Calculated properties

crystal	space group	case	theory	remark	result
BaCa₂MgSi₂O₈	P3̄	-	r²SCAN+U, scaled to measurement	-	Mn²⁺ luminescence energy from r2SCAN+U 1.88 eV
L12 HfIr₃	-	-	r2SCAN meta-GGA	-	volumetric mass density 20.52 g/cm^3; energy above the lowest-energy combination of other phases -132 meV per atom; E_coh 7.80 eV atom⁻¹; DOS at the Fermi level 0.65 per eV per atom
Ag₁₆Sn₇MoTe₁₆Se₈	Pm	-	r²SCAN+rVV10	-	calculated energy band gap 0.05 eV
Mg₄In₅Ga	P1̄	-	r²SCAN+rVV10	-	bulk elastic modulus 50 GPa
zirconia (ZrO₂)	Pca2₁	Liᵢ	the study of a defect (r²SCAN, against HSE06's band edges, with one trapped carrier's self-interaction removed)	-	formation energy of the defect with the Fermi level at mid-gap, under growth conditions that favour it -0.06 eV; interstitial formation energy at mid-gap (elemental reference) -0.66 eV
Zn₂SnGeP₄	I4̄	-	HSE06 hybrid DFT	-	calculated energy band gap 1.91 eV
Zn8PdAl15O32	C2/m	-	r²SCANh	-	cell volume per atom 9.5 Å^3/atom
V₂P₄S₁₃	P1̄	(101̄) slab	r²SCAN+rVV10	-	ionization potential 5.77 eV
BaMg₅Hg₂	Immm	-	r2SCAN meta-GGA	-	volumetric mass density 5.21 g/cm^3; energy above the lowest-energy combination of other phases 0 meV per atom; E_coh 1.72 eV atom⁻¹; DOS at the Fermi level 0.49 per eV per atom
AgZnGaSe₃	Cm	-	r2SCAN meta-GGA	-	formation energy from the elements -0.62 eV atom⁻¹
wurtzite beryllium oxide	P6₃mc	Coᵢ	the study of a defect (r²SCAN, against HSE06's band edges)	-	formation energy of the defect with the Fermi level at mid-gap, under growth conditions that favour it 8.76 eV; interstitial formation energy at mid-gap (elemental reference) 8.76 eV
shortite Na₂Ca₂(CO₃)₃	-	(010) slab	r²SCAN+rVV10	a learned potential puts a cut that couldn't be used 0.07 J/m² lower	electron affinity (semilocal DFT) 0.22 eV; VBM depth below vacuum (semi-local functional) 5.55 eV
TaMo	Cmmm	-	r2SCAN meta-GGA	-	bulk elastic modulus 235 GPa
PtSi₃P₂	P1	-	r²SCAN+rVV10	-	cell volume per atom 17.0 Å^3/atom
Suzuki-type Li₆MgBr₈	Fm3̄m	-	r²SCAN+rVV10	-	volumetric mass density 3.63 g/cm^3; energy above the lowest-energy combination of other phases 0 meV per atom; E_coh 3.29 eV atom⁻¹
Li₆Ni₉CoO₂₀	C2/m	-	r2SCAN meta-GGA	-	cell volume per atom 9.2 Å^3/atom